Simulation summary

r²SCAN gives an O atom (bonded to 2 In, 1 Ga and 1 Zn; to 1 In, 1 Ga and 1 Zn without the defect; 3.60 Å from the defect) at an O vacancy holding one H (charge -1; as H on metal; the missing O was bonded to 2 In and 2 Zn; nearest metals Zn at 1.7 Å, Zn at 2.0 Å, In at 2.3 Å, In at 2.4 Å and Ga at 3.5 Å) in amorphous In-Ga-Zn oxide (In:Ga:Zn = 5:1:3) (remark: such values missed their lab check; a learned potential made the glass; it may ionize in a larger cell; metals trap two of the electrons, and in HSE06 such forms are almost never as stable as charge +1; the sign means little, as η is near 1) a quadrupole coupling C_Q of ¹⁷O of -3.03 MHz and a field-gradient asymmetry η of 0.99.
r²SCAN gives an O atom (bonded to 1 Ga and 3 Zn; 3.48 Å from the defect) at an O vacancy (charge 0; the missing O was bonded to 2 Ga and 1 Zn; nearest metals Ga at 1.2 Å, Ga at 1.6 Å, Zn at 2.1 Å, Zn at 2.8 Å and Ga at 3.2 Å) in amorphous ternary oxide containing gallium and zinc in a mole ratio of 1 to 1 (remark: such values missed their lab check; a learned potential made the glass) a quadrupole coupling C_Q of ¹⁷O of 3.39 MHz and a field-gradient asymmetry η of 0.48.
HSE06 on r²SCAN geometries predicts that an O atom (bonded to 1 In and 3 Ga; 3.88 Å from the defect) at an O vacancy (charge 0; the missing O was bonded to 1 In and 2 Ga; nearest metals Ga at 1.6 Å, In at 1.7 Å, Ga at 2.2 Å, Zn at 2.9 Å and In at 3.1 Å) in amorphous In-Ga-Zn-O (In:Ga:Zn = 2:3:1) (remark: such values missed their lab check; a learned potential made the glass) has a quadrupole coupling C_Q of ¹⁷O of -1.83 MHz.
r²SCAN gives an O atom (bonded to 2 In and 1 Zn; 2.80 Å from the defect) at interstitial H (charge -1; as H on metal; nearest metals Zn at 1.6 Å, Zn at 1.7 Å, In at 2.8 Å, Zn at 2.8 Å and Zn at 3.3 Å) in amorphous ternary oxide containing indium and zinc in a mole ratio of 1 to 2 (remark: such values missed their lab check; a learned potential made the glass; usually not the lowest form at this charge) a quadrupole coupling C_Q of ¹⁷O of 5.28 MHz and a field-gradient asymmetry η of 0.38.
r²SCAN predicts that an O atom (bonded to 2 In and 1 Zn at 1.88 to 2.08 Å) in amorphous In-Ga-Zn-O (In:Ga:Zn = 3:1:1) (defect-free, quenched sample 5) (remark: such values missed their lab check; a learned potential made the glass) has a quadrupole coupling C_Q of ¹⁷O of 5.35 MHz and a field-gradient asymmetry η of 0.49.
LAK on r²SCAN geometries predicts that an O atom (bonded to 3 In; 3.39 Å from the defect) at an O vacancy holding one H (charge +1; as H on metal; the missing O was bonded to 4 In; nearest metals In at 1.9 Å, In at 2.4 Å, In at 2.4 Å, In at 2.8 Å and Zn at 3.5 Å) in amorphous ternary oxide containing indium and zinc in a mole ratio of 2 to 1 (remark: such values missed their lab check; a learned potential made the glass) has a quadrupole coupling C_Q of ¹⁷O of 4.93 MHz.
r²SCAN gives an O atom (bonded to 1 In and 2 Ga; 3.70 Å from the defect) at an O vacancy holding two H (charge 0; as two H on metals; the missing O was bonded to 1 In and 2 Ga; nearest metals Ga at 2.0 Å, In at 2.0 Å, Ga at 2.4 Å, Ga at 3.0 Å and Ga at 3.2 Å) in amorphous In-Ga oxide (In:Ga = 1:5) (remark: such values missed their lab check; a learned potential made the glass) a quadrupole coupling C_Q of ¹⁷O of 5.21 MHz and a field-gradient asymmetry η of 0.74.
LAK on r²SCAN geometries predicts that an O atom (bonded to 4 Zn; 3.20 Å from the defect) at an O vacancy (charge +2; the missing O was bonded to 2 In and 2 Zn; nearest metals Zn at 2.0 Å, In at 2.4 Å, Zn at 2.6 Å, In at 2.9 Å and Zn at 3.3 Å) in amorphous In-Zn oxide (In:Zn = 1:5) (remark: such values missed their lab check; a learned potential made the glass) has a quadrupole coupling C_Q of ¹⁷O of -1.47 MHz.
r²SCAN gives an O atom (bonded to 2 In and 1 Ga; 2.82 Å from the defect) at an O vacancy with one H 2.1 Å away (charge -1; as H on metal; the missing O was bonded to 3 Ga; the metals nearest to the vacant site are Ga at 1.7 Å, In at 1.7 Å, Ga at 2.7 Å, Ga at 3.3 Å and Ga at 3.4 Å) in amorphous ternary oxide containing indium and gallium in a mole ratio of 1 to 1 (remark: such values missed their lab check; a learned potential made the glass; metals trap two of the electrons, and in HSE06 such forms are almost never as stable as charge +1; includes a lasting rearrangement of the glass) a quadrupole coupling C_Q of ¹⁷O of 6.28 MHz and a field-gradient asymmetry η of 0.21.
r²SCAN gives an O atom (bonded to 4 In; 2.95 Å from the defect) at an O vacancy holding two H (charge +2; as one H on metal and a hydroxyl; the missing O was bonded to 2 In and 2 Zn; nearest metals Zn at 1.9 Å, In at 2.1 Å, Zn at 2.6 Å, In at 3.0 Å and In at 3.6 Å) in amorphous ternary oxide containing indium and zinc in a mole ratio of 1 to 1 (remark: such values missed their lab check; a learned potential made the glass; the sign means little, as η is near 1) a quadrupole coupling C_Q of ¹⁷O of -1.96 MHz and a field-gradient asymmetry η of 0.98.
HSE06 on r²SCAN geometries predicts that an O atom (bonded to 3 Ga at 1.82 to 1.93 Å) (the lower in coupling of 2 such) in amorphous ternary oxide containing gallium and zinc in a mole ratio of 5 to 1 (defect-free, quenched sample 3) (remark: such values missed their lab check; a learned potential made the glass; the sign means little, as η is near 1) has a quadrupole coupling C_Q of ¹⁷O of 4.58 MHz.
HSE06 on r²SCAN geometries predicts that an O atom (bonded to 3 In and 1 Zn at 1.94 to 2.44 Å) in amorphous In-Ga-Zn oxide (In:Ga:Zn = 2:1:3) (defect-free, quenched sample 7) (remark: such values missed their lab check; a learned potential made the glass) has a quadrupole coupling C_Q of ¹⁷O of 4.45 MHz.